Crystal; Symmetry; System; Functional; Remark; Result
tetragonal CuAl₂ (copper dialuminide); I4/mcm; isolated [110] nanowire with a diameter of 1.35 nm, made, 84-atom Al₅₆Cu₂₈ repeat unit, axial transport at 300 K; DFT-r2SCAN; "not checked against measurements; the k-mesh may miscount a channel"; "ballistic conductance 7.89 G₀; ballistic conductance per cross-sectional area 0.430 ×10¹⁵ S/m²; ratio to the bulk's ballistic conductance per area 0.491; ratio to the bulk's conductivity (at the same constant relaxation time) 0.207"
(0001) surface of β-Si₃N₄ covered by 6.0 NH₂ and 6.0 NH per nm²; -; "reaction N-SiH2Cl* + N2H4 → N-SiH2(NHNH2)* + HCl (co-reactant's ligand exchange; following N-H* + SiH2Cl2 → N-SiH2Cl* + HCl; the grafted Si is bonded to one NH of the surface), surface supercell of 1.50 nm²"; rev-vdW-DF2//r2SCAN+rVV10; "not checked against measurements; other bonds change too"; "reaction energy (from the separated reactants to the separated products) 0.47 eV; reaction energy (from the separated reactants to the adsorbed products, before desorption) -0.53 eV; desorption energy of the gaseous product 0.99 eV"